Calculated properties

With rSCAN, we obtain for La<sub>2</sub>Ni<sub>4</sub>CuSi<sub>3</sub> in #115 (remark: doubtful: it includes the strain energy of another functional's geometry) an energy of formation of -0.64 eV per atom.
With HSE06, we obtain for rock-salt USb an energy of formation of -1.03 eV per atom. Experimentally, it has a formation enthalpy of -138.5 kJ/mol, or -0.7177 eV/atom (298.15 K, direct reaction calorimetry).
With HSE06+D3(BJ), we obtain for C<sub>2</sub>H<sub>6</sub>S<sub>6</sub> in #14 (remark: doubtful: it includes the strain energy of another functional's geometry) an energy of formation of -0.01 eV per atom.
With PBEsol, we obtain for Ti<sub>2</sub>Rh<sub>8</sub>Zn<sub>3</sub>InGa<sub>2</sub> in #139 an energy of formation of -0.68 eV per atom.